formula & symmetry & system & functional & result \\
\hline
Sc2PdZn5 & Cmcm & - & r²SCAN & mean Bader basin volume (Sc) 11.6 Å³; mean Bader basin volume (Pd) 24.5 Å³; mean Bader basin volume (Zn) 17.2 Å³ \\
LaMn2Ir3 & P6/mmm & - & r²SCAN & mean Bader charge (La) 1.62 e; mean Bader charge (Mn) 0.70 e; mean Bader charge (Ir) -1.00 e \\
AgInO(SO4) & C2/c & - & r²SCAN & electrons per atom (filled shells, S 3p) 1.2; band centre from the valence band top (filled shells, S 3p) -7.60 eV; electrons per atom (filled shells, O 2p) 4.9; band centre from the valence band top (filled shells, O 2p) -3.91 eV \\
ScCu4P2 & R-3m & - & r²SCAN & nearest neighbours (Cu–P) 2.31 Å; nearest neighbours (Sc–P) 2.76 Å \\
NaFe(PO4)F & C2/c & - & r2SCAN+U & energy above hull 0.0 meV/atom; density 3.53 g/cm³ \\
SnIr3Te5 & P2/m & - & r²SCAN & states at the Fermi level per eV per atom of its element (Sn 5s) 0.049; states at the Fermi level per eV per atom of its element (Sn 5p) 0.10; states at the Fermi level per eV per atom of its element (Ir 5d) 0.48; states at the Fermi level per eV per atom of its element (Te 5s) 0.078; states at the Fermi level per eV per atom of its element (Te 5p) 0.29 \\
CrFeRh6 & P4/mmm & - & r²SCAN & resistivity times mean free path along worst axis 8.42 ×10⁻¹⁶ Ω m²; spin polarisation of current -7 % \\
BaLaTe4 & C2/m & - & r2SCAN+rVV10 & mean Bader basin volume (Ba) 28.0 Å³; mean Bader basin volume (La) 22.7 Å³; mean Bader basin volume (Te) 41.3 Å³ \\
SrMgO2 & Pnma & - & r²SCAN & mean Bader charge (Sr) 1.55 e; mean Bader charge (Mg) 1.72 e; mean Bader charge (O) -1.63 e \\
Hf2TiNi3PdAs4 & Pm & - & r²SCAN & nearest neighbours (Ni–As) 2.34 Å; nearest neighbours (Pd–As) 2.46 Å; nearest neighbours (Hf–As) 2.58 Å; nearest neighbours (Ti–As) 2.65 Å \\
SnGeO3 & R-3 & - & r2SCAN+SOC & valence spin splitting 0.00 meV; valence spin splitting coefficient α 0.00 eV Å; conduction spin splitting 0.00 meV; conduction spin splitting coefficient α 0.00 eV Å \\
ScTi4N6 & Cmcm & - & r²SCAN & unscreened plasma energy of free electrons 2.55 eV; least unscreened plasma energy over polarisations 1.19 eV; lowest plasmon 12.47 eV; sunlight absorbed by an opaque piece 65 %; daylight through a 10 nm film 56 %; width of hyperbolic range 0.36 eV \\
Zr3GeN2 & P6_3/mmc & - & r²SCAN & plasma frequency 4.12 eV; rms Fermi velocity 5.59 ×10⁵ m/s; resistivity times mean free path 16.8 ×10⁻¹⁶ Ω m²; lowest plasma frequency 3.91 eV; highest plasma frequency 4.22 eV; resistivity times mean free path along best axis 15.6 ×10⁻¹⁶ Ω m² \\
Sc4CNSe2 & P2/m & - & r²SCAN & elastic constant (C46) 7.6 GPa \\
Sr2Rh3Ge5 & Ibam & - & r²SCAN & permittivity at 633 nm (ε1) -0.80; permittivity at 633 nm (ε2) 16 \\
CaLa2Bi9 & P4/mmm & - & r2SCAN+rVV10 & interband ε2 (3 eV) 13; interband ε2 (5 eV) 5.7 \\
La5Ir2Ag & I4/mcm & 193Ir nuclear gamma resonance (NGR) spectrum & r²SCAN & isomer shift against Ir metal (Ir) 2.65 mm/s \\
Sc4Pt5 & P6_3/mcm & - & r²SCAN & mean Bader basin volume (Sc) 9.9 Å³; mean Bader basin volume (Pt) 23.6 Å³ \\
NaLiCuBr3 & P2_1/m & - & r2SCAN shifted to the HSE06 gap & refractive index at 589 nm (along c) 1.83; refractive index at 589 nm (perpendicular to the bc plane) 1.85; refractive index at 589 nm (along b) 1.86 \\
TlPu2F7 & Cmmm & - & r²SCAN & net magnetic moment 0.00 μB/atom \\
Yb2RhRuO6 & C2/m & - & r²SCAN & resistivity times mean free path along worst axis 140 ×10⁻¹⁶ Ω m²; spin polarisation of current -100 % \\
LiAcOS & P4/nmm & - & r2SCAN+SOC & valence split off energy 0.24 eV; valence spin splitting 0.00 meV; valence spin splitting coefficient α 0.00 eV Å; conduction spin splitting 0.00 meV; conduction spin splitting coefficient α 0.00 eV Å \\
AgPt2F11 & I4/mcm & - & r²SCAN & net magnetic moment 0.14 μB/atom \\
Ce2Ni3CuSi4 & P-4m2 & - & r²SCAN & states at the Fermi level per eV per atom of its element (Ce 5d) 0.29; states at the Fermi level per eV per atom of its element (Ce 4f) 1.58; states at the Fermi level per eV per atom of its element (Ni 3d) 0.32; states at the Fermi level per eV per atom of its element (Cu 3d) 0.12; states at the Fermi level per eV per atom of its element (Si 3p) 0.21 \\